Calculated properties

We ran LDA on SrVF6 (#225) (remark: doubtful: it includes the strain energy of another functional's geometry) and found that its enthalpy of formation is -3.44 eV atom⁻¹.
We ran PET-OMat-S (machine-learned potential) on Ag2HgSiSe3Te (#8) and found that its enthalpy of formation is -0.22 eV atom⁻¹.
We ran r²SCAN on BiAlO3 (P21/m) and found that its enthalpy of formation is -2.27 eV atom⁻¹.
We ran mBEEF on IrAsF6 (#148) and found that its enthalpy of formation is -1.69 eV atom⁻¹.
We ran MACE-MPA-0 (machine-learned potential) on InAl4As4Sb (#160) and found that its enthalpy of formation is -0.34 eV atom⁻¹.
When Cd2Fe2Ge2N (#12) is calculated with r²SCAN (remark: doubtful: it includes the strain energy of another functional's geometry), the enthalpy of formation is 0.35 eV atom⁻¹.
When Mn2CrSe6 (#12) is calculated with LDA (remark: doubtful: it includes the strain energy of another functional's geometry), the enthalpy of formation is -0.38 eV atom⁻¹.
When MnB2SiO6 (#148) is calculated with r²SCAN, the enthalpy of formation is -2.58 eV atom⁻¹.